cubic Li$_2$CaGe (Fm-3m) / r²SCAN / unit-cell parameter a: 6.590 angstrom
monoclinic Ba$_2$CaSnSe$_4$ (P2/m), bromine substitutional on selenium (BrSe) (next to 3 Ba, 1 Ca and 2 Sn), 1 of 16 replaced / r²SCAN / unit-cell parameter a: 7.692 angstrom / cell length b: 4.513 angstrom / unit cell dimension c: 7.810 angstrom / mean distance between the dopant and its 6 nearest neighbours: 3.321 angstrom / relative change in volume per atom: 0.770 %
tetragonal CaLa$_2$Pd$_3$ (P4/mmm), yttrium substitutional on lanthanum (YLa), 1 of 8 replaced / r²SCAN / unit-cell parameter a: 3.594 angstrom / unit cell dimension c: 10.91 angstrom / mean distance between the dopant and its 14 nearest neighbours: 3.276 angstrom / relative change in volume per atom: -1.130 %
cubic Mo$_3$Pt$_2$N (P4$_1$32), chromium substitutional on molybdenum (CrMo), 1 of 12 replaced / r²SCAN / unit-cell parameter a: 6.830 angstrom / mean distance between the dopant and its 2 nearest neighbours: 2.065 angstrom / relative change in volume per atom: -1.018 %
monoclinic Ti$_8$PdSi$_2$Sb$_4$ (C2) / r²SCAN / unit-cell parameter a: 11.45 angstrom / cell length b: 10.31 angstrom / unit cell dimension c: 4.993 angstrom
hexagonal BaTiO3 (P63/mmc), P substituting for O (site 1 of 2), 1 in 18 / r²SCAN / unit-cell parameter a: 5.769 angstrom / unit cell dimension c: 14.31 angstrom / mean distance between the dopant and its 2 nearest neighbours: 2.521 angstrom / relative change in volume per atom: 4.155 %
monoclinic InSbS (C2/m) / r2SCAN+D3(BJ) / unit-cell parameter a: 12.24 angstrom / cell length b: 3.989 angstrom / unit cell dimension c: 7.882 angstrom / ρ$_{calc}$: 5.031 g/cm^3 / average nearest-neighbor distance: 2.625 angstrom / β angle of the conventional unit cell: 112.9 °
InGa3TeSe3 (P1) / rVV10 / unit-cell parameter a: 4.013 angstrom / cell length b: 6.923 angstrom / unit cell dimension c: 16.78 angstrom
tetragonal Sc$_{12}$ZrIn$_3$ (P4/mmm) / r²SCAN / unit-cell parameter a: 4.521 angstrom / unit cell dimension c: 18.38 angstrom
monoclinic Zn$_2$GeTe$_4$ (C2) / PBEsol / unit-cell parameter a: 8.302 angstrom / cell length b: 11.70 angstrom / unit cell dimension c: 5.871 angstrom / ρ$_{calc}$: 5.872 g/cm^3 / average nearest-neighbor distance: 2.620 angstrom / average distance d$_{avg}$ from Zn to the 4 nearest atoms: 2.640 angstrom
orthorhombic Hf$_3$Ta$_2$NbC$_6$ (Pmm2), nitrogen substitutional on carbon (NC) (site 2 of 6), 16.7% N doping / r²SCAN / unit-cell parameter a: 3.207 angstrom / cell length b: 4.533 angstrom / unit cell dimension c: 9.611 angstrom / mean distance between the dopant and its 6 nearest neighbours: 2.267 angstrom / relative change in volume per atom: -0.894 %
Ge3Si8C (P3m1) / r²SCAN / unit-cell parameter a: 3.780 angstrom / unit cell dimension c: 18.58 angstrom
AgHgPS4 (Pc), Cl substituting for S (site 1 of 4), 1 in 16 / r²SCAN / unit-cell parameter a: 6.426 angstrom / cell length b: 6.516 angstrom / unit cell dimension c: 10.06 angstrom / mean dopant–nearest-neighbour distance: 2.101 angstrom / relative change in volume per atom: 3.520 %
Bi2Se3O10 (C2/c), As substituting for O (site 4 of 5), 1 in 20 / HSE06 / unit-cell parameter a: 15.97 angstrom / cell length b: 8.167 angstrom / unit cell dimension c: 8.118 angstrom / mean dopant–nearest-neighbour distance: 1.772 angstrom / relative change in volume per atom: 6.761 %
Sn5Ge2Si5 (Pm) / r²SCAN / unit-cell parameter a: 7.309 angstrom / cell length b: 4.195 angstrom / unit cell dimension c: 10.36 angstrom
tetragonal ZrNbGa (I4/mmm), cadmium substitutional on gallium (CdGa), 1 of 10 replaced / r²SCAN / unit-cell parameter a: 3.868 angstrom / unit cell dimension c: 15.31 angstrom / mean distance between the dopant and its 9 nearest neighbours: 2.916 angstrom / relative change in volume per atom: 1.129 %